First-principles data

In experiments on CuI (F-43m), the band gap is 3.0 eV (approximate). γ-CuI (F-43m) was studied in GW (G0W0 from PBE), where its calculated smallest valence-to-conduction band gap at the same k-point equals 2.029 eV.